First-principles data

Al₆Cu₂AgNi (112̄0) surface (P3m1, #156), d_slab = 8.3 Å
functional: vdW-DF3-opt1
remark: doubtful: it includes the strain energy of another functional's geometry
surface energy: 1.21 J/m²